PtAu₅Cu₆ intermetallic [Immm], neutral Cu vacancy (next to 7 Au, 4 Cu and 1 Pt), calculated in a cell of 36 atoms | PBEsol | electronic density of states near the Fermi level (within about 0.4 eV): 0.267 states/eV per atom
Sr₂CaSnTe₄ (strontium calcium tin telluride) [P2/m], substitutional Al impurity at the Sn site, on 1 of 4 sublattice sites | GW (G₀W₀@r2SCAN) (remark: doubtful) | computed largest Eg near the Fermi energy: 0.706 eV
BeNa₂SiSe₄ [I4̄] | HSE06 | computed energy band gap: 3.77 eV
Ba₄CrCuF₁₂ (barium chromium copper fluoride) [C2/m] | PBEsol (remark: doubtful: the cell and its end members may not have kept one structure) | E_mix (ref. Ba₂CuF₆ and Ba₂CrF₆, both Cmce): -83.89 meV atom⁻¹
LaAl₄ intermetallic [Immm], substitutional Hf impurity at the La site, on 1 of 5 sublattice sites | PBEsol | a-axis length: 4.192 angstrom | unit cell dimension b: 4.195 angstrom | cell length c: 11.45 angstrom | mean distance between the dopant and its 16 nearest neighbours: 3.364 angstrom | per-atom volume change ΔV/V0: -3.024 %
Zr₃TiNb₃N₈ (zirconium titanium niobium nitride) [R3̄m], neutral N vacancy (6-fold site), vs. pure elements, 30 atoms/cell | r2SCAN+SOC (remark: doubtful: it includes the strain energy of another functional's geometry) | energy of formation: 2.82 eV
Ta5NbAs3P3 [P3m1], S substituting for P (site 1 of 3), 1 in 9 | HSE06 | substitution energy E_sub: 0.03 eV
V2Mo3Cr4 [P-3m1], (10-10) surface, 3.6 Å film | HSE06 (remark: doubtful: it includes the strain energy of another functional's geometry) | E_surf: 3.30 J m-2
lautite (CuAsS), (110) surface, 7.1 Å thick film | HSE06 (remark: doubtful) | electron affinity: 4.88 eV
W₄Mo₃ intermetallic [C2/m], neutral W vacancy (site 1 of 2), calculated in a cell of 28 atoms | r2SCAN | average outward displacement of the defect's nearest neighbors: -0.017 angstrom | maximum host-atom displacement Δr_max: 0.032 angstrom
NiIn2Te4 [I-4], neutral Te-on-In antisite (site 1 of 2), 35-atom cell | HSE06 | electronic density of states near the Fermi level (within about 0.4 eV): 0.475 states/eV per atom
RbTiSe2 [C2/c], (001) surface, 8.3 Å film | PBEsol | maximum local spin moment: 0.749 Bohr magnetons
yttrium disulfide (YS₂) [C2/m] | PBEsol | formation energy per atom: -1.82 eV per atom
SrPt₂Zn₄ intermetallic [P4₂/mnm], neutral interstitial Sr, calculated in a cell of 28 atoms | r2SCAN-L | electronic density of states near the Fermi level (within about 0.4 eV): 0.295 states/eV per atom
Ni2CuAuTe8 [C2/m] | mBEEF (remark: doubtful: it includes the strain energy of another functional's geometry) | formation energy per atom: -0.16 eV per atom
V₄Al₅Ga intermetallic [P1̄] | v2-sregTM | electronic density of states near the Fermi level (within about 0.4 eV): 0.464 states/eV per atom
TaV5C6 [C2/m], neutral C vacancy (site 2 of 2), 36-atom cell, from the pure elements | SG4 (remark: doubtful: it includes the strain energy of another functional's geometry) | energy of formation: -0.30 eV
Tl₅Cl₃Br₂ [C2/m] | r2SCAN | hole effective mass (harmonic mean over directions): 0.532 m_e
Y₂ScGa₆ intermetallic [P6/mmm], (101̄0) surface, 6.3 Å thick film | HSE06 | computed energy band gap: 0.00 eV
hexagonal perovskite rubidium cobalt trichloride(112̄0) surface, 6.9 Å thick film | HSE06 (remark: doubtful: the cell's symmetry or starting geometry may have kept it from a lower structure) | E_vac − E_VBM: 7.25 eV
iron(II) diphosphate (Fe₂P₂O₇) [P2₁/c], (010) surface, 4.9 Å thick film | r2SCAN+rVV10 | E_vac − E_VBM: 5.22 eV
La₂SeF₂Cl₂ [R3̄m], neutral La vacancy, vs. pure elements, 28 atoms/cell | optB88-vdW (remark: doubtful: it includes the strain energy of another functional's geometry) | energy of formation: 9.75 eV
MgZn₂WO₆ (magnesium zinc tungsten oxide) [R3], neutral Zn vacancy (6-fold site), calculated in a cell of 40 atoms | r2SCAN | M_tot per cell: 2.001 Bohr magnetons | maximum local spin moment: 0.178 Bohr magnetons
RhPtNi₂ intermetallic [P4mm] | vdW-DF2 | net magnetic moment μ: 0.35 Bohr magnetons per atom
Ag₃GaBi₃S₈ (silver gallium bismuth sulfide) [R3̄m] | LDA | electronic density of states near the Fermi level (within about 0.4 eV): 0.286 states/eV per atom
Hf₆InGaN (hafnium indium gallium nitride) [F4̄3m] | SCAN | V/N: 18.4 Å^3/atom
Y₂Co₅Ni₅ intermetallic [Pmmm] | HSE06 (remark: doubtful: the cells may be in different spin or electronic states, so their differences needn't come from the stated change) | electronic density of states near the Fermi level (within about 0.4 eV): 0.297 states/eV per atom | spin polarisation in the vicinity of the Fermi level: 8.09 % | maximum local spin moment: 2.200 Bohr magnetons
ZnIn₅Te₈ (zinc indium telluride) [C2], neutral In vacancy (site 1 of 4), calculated in a cell of 28 atoms | r2SCAN | electronic density of states near the Fermi level (within about 0.4 eV): 0.282 states/eV per atom
PbSnS2 [R-3m] | HSE06 | computed largest Eg near the Fermi energy: 0.257 eV | computed energy separation between the highest filled and lowest empty states: 0.257 eV; vs measured: PbSnS2 (Pnma): optical gap 1.05 eV
PbCdSn₂Se₄ (lead cadmium tin selenide) [Pmmm], neutral Sn vacancy, calculated in a cell of 32 atoms | r2SCAN+rVV10 | computed energy separation between the highest filled and lowest empty states: 0.000 eV
La₃Ni₂N₃P₂(100) surface [I4/mmm], 3.8 Å thick film | r2SCAN | electron work function: 2.47 eV
zinc tetracyanidoborate (ZnB₂C₈N₈) [P3̄m1], nanosheet, 2 monolayers | SCAN+rVV10 | electron affinity: 4.78 eV